DFT results

ordered NbS0.25Se1.75 [P3m1] (-3% (0001) biaxial strain) was studied in PBE+D3(BJ) (remark: doubtful), where its density of states within about 0.4 eV of the Fermi level equals 0.679 states/eV per atom.
Within GFN1-xTB (tight binding), SnMo3S8 [Imm2] (+0.75% (010) biaxial strain) is found to have a density of states within about 0.4 eV of the Fermi level of 0.196 states/eV per atom.
GePb2C3 [C2/m] was studied in DFT-PBE, where its density of states within about 0.4 eV of the Fermi level equals 0.360 states/eV per atom.
Within DFT-r2SCAN, Au2Bi2SnSb [Pmm2] is found to have a density of states within about 0.4 eV of the Fermi level of 0.345 states/eV per atom.
ordered W0.5Mo0.5Si2 [Cmme] (biaxially strained by +2% in the (010) plane, cell otherwise fixed) was studied in rVV10, where its density of states within about 0.4 eV of the Fermi level equals 0.129 states/eV per atom.
Within DFT-PBE, Nb2ZrHfO8 [Pmm2] (+2.25% (001) biaxial strain) (remark: doubtful: the average over energy may be far from the value at the Fermi level itself, and can even change the other way) is found to have a density of states within about 0.4 eV of the Fermi level of 0.502 states/eV per atom.
Fe3MnGe8 [C222] was studied in DFT-PBE, where its density of states within about 0.4 eV of the Fermi level equals 0.510 states/eV per atom, its spin polarisation near the Fermi level equals -20.89 % and its largest spin moment on one atom equals 1.265 μB.
MoCr2O9 [P-3m1] was studied in DFT-PBEsol, where its density of states within about 0.4 eV of the Fermi level equals 0.498 states/eV per atom.
AlCrTiC [P3m1] (under uniaxial strain of +3% in the [0001] direction) was studied in DFT (LDA), where its density of states within about 0.4 eV of the Fermi level equals 0.633 states/eV per atom.
V2Hf3Se10 [P-3m1] (-1.5% (0001) biaxial strain) was studied in PBE+D3(BJ) (remark: doubtful), where its density of states within about 0.4 eV of the Fermi level equals 0.403 states/eV per atom, its largest spin moment on one atom equals 1.213 μB and its energy relative to the unstrained cell equals 4.011 meV/atom.
ReW3S2Se6 [Pm] was studied in PBE+D3(BJ), where its density of states within about 0.4 eV of the Fermi level equals 0.224 states/eV per atom.
Ta3TiO8 [P4/mmm] was studied in PBE+rVV10L+U, where its density of states within about 0.4 eV of the Fermi level equals 0.660 states/eV per atom, its spin polarisation near the Fermi level equals 32.06 % and its largest spin moment on one atom equals 1.338 μB.
Ti2MgO4 [Fd-3m] (-0.8% (001) biaxial strain) was studied in DFT-PBE, where its density of states within about 0.4 eV of the Fermi level equals 0.578 states/eV per atom, its energy relative to the unstrained cell equals 0.753 meV/atom and its mean in-plane stress, positive in tension equals -1.504 GPa.
Within DFT (LDA), TiMoS2Se2 [P3m1] (+1.5% uniaxial strain along [11-20], other dimensions held) (remark: doubtful: the average over energy may be far from the value at the Fermi level itself, and can even change the other way) is found to have a density of states within about 0.4 eV of the Fermi level of 0.296 states/eV per atom.
Within DFT-PBEsol, NiPt2Fe [Cmmm] (+2% (001) biaxial strain) is found to have a density of states within about 0.4 eV of the Fermi level of 1.206 states/eV per atom, a largest spin moment on one atom of 2.977 μB and a mean in-plane stress, positive in tension of 8.196 GPa.
Ge2Si9C [P3m1] (-0.8% (0001) biaxial strain) was studied in LAK, where its density of states within about 0.4 eV of the Fermi level equals 0.040 states/eV per atom.